We ran HSE03 on PdRuSi4 (space group R-3m) and found that its electronic density of states near the Fermi level (within about 0.2 eV) is 0.315 states/eV per atom. When PtNiRu4Ta2 (space group P4/mmm) is calculated with vdW-DF2, the electronic density of states near the Fermi level (within about 0.2 eV) is 0.829 states/eV per atom. We ran r2SCAN-L on B2 CoGa (space group Pm-3m) (+3.6% uniaxial strain along [001], other dimensions held) (remark: doubtful: the average over energy may be far from the value at the Fermi level itself, and can even change the other way) and found that its electronic density of states near the Fermi level (within about 0.2 eV) is 0.619 states/eV per atom. When Sn2InLu (space group P4/nmm) is calculated with HSE06 hybrid DFT, the electronic density of states near the Fermi level (within about 0.2 eV) is 0.373 states/eV per atom. When MnPtNiGa (space group F-43m) (at 4 GPa) is calculated with DFT-LDA, the electronic density of states near the Fermi level (within about 0.2 eV) is 0.630 states/eV per atom, the average Fermi velocity is 4.488 10⁵ m/s, the spin polarisation of the electronic states near the Fermi level is -28.29 % and the maximum local spin moment is 3.281 μ_B. We ran DFT (PBEsol) on Ga2Ir2Ca (space group P4/mbm) and found that its electronic density of states near the Fermi level (within about 0.2 eV) is 0.279 states/eV per atom. We ran rSCAN on Nb4W5Ta (space group P4/mmm) and found that its electronic density of states near the Fermi level (within about 0.2 eV) is 0.665 states/eV per atom. We ran rev-vdW-DF2 on V7Sn (space group I4/mmm) and found that its electronic density of states near the Fermi level (within about 0.2 eV) is 1.308 states/eV per atom. When TiS2 (space group R-3m) (pressure: 3 GPa) is calculated with r2SCAN+D3(BJ), the electronic density of states near the Fermi level (within about 0.2 eV) is 0.095 states/eV per atom. When NbBaS3 (space group Pm-3m) (+1% biaxial strain parallel to (001)) is calculated with HSE06 hybrid DFT, the electronic density of states near the Fermi level (within about 0.2 eV) is 0.233 states/eV per atom, the strain energy Es is 2.774 meV per atom and the avg. in-plane stress (+ = tension) is 1.895 GPa. When InZn2MnN (space group P4/mmm) is calculated with MS-B86bl, the electronic density of states near the Fermi level (within about 0.2 eV) is 0.402 states/eV per atom, the spin polarisation of the electronic states near the Fermi level is 11.20 % and the maximum local spin moment is 3.527 μ_B. When Y3AuZn2Al3 (space group P-62m) is calculated with HSE06 hybrid DFT, the electronic density of states near the Fermi level (within about 0.2 eV) is 0.357 states/eV per atom.